Compound	Space group	Case	Theory	Result
(10-13) ordered EuIn1.5Al0.5 surface	P3m1, trigonal	-	r2SCAN meta-GGA	E_surf 0.89 J m⁻²
BiAl(BO3)2	C2	Si on B's site	the study of a defect in HSE06 (with r2SCAN+rVV10's lattice and size correction)	EA − E_VBM of the defect (HSE06) 4.26 eV; HSE06-calculated depth ΔE of the deepest defect level from the closer of Ec and Ev 1.38 eV; Si donor level below the conduction band minimum (HSE06) 1.38 eV